Computed values

AlCl₃ on the (111) surface of iridium precovered with 4.8 AlCl species per nm², A = 1.03 nm²
functional: rev-vdW-DF2
remark: an adsorbed state may be short-lived
shortest bond from adsorbate Al to surface Ir: 2.46 Å
shortest bond from adsorbate Cl to surface Ir: 2.52 Å
longest Al-Cl bond length within the adsorbate: 2.29 Å

AlH(CH3)2 adsorbed on Al/Ir-terminated IrAl(110) precovered with 9.8 F per nm², 1.02 nm² cell
functional: rev-vdW-DF2
remark: the surface itself rearranges; the layer rearranges into a higher form than its reference, and a lower one may exist; an adsorbed state may be short-lived; it may split as it lands; the layer has a lower arrangement that the search missed; the search may have missed a lower arrangement of the layer; may include a further rebuilding of the surface
shortest bond from adsorbate Al to surface Ir: 2.73 Å
shortest bond from adsorbate Al to surface Al: 2.89 Å
shortest bond from adsorbate C to surface Ir: 2.25 Å
shortest bond from adsorbate H to surface Ir: 1.64 Å
longest Al-C bond length within the adsorbate: 2.28 Å
Al-H bond length within the adsorbate: 1.98 Å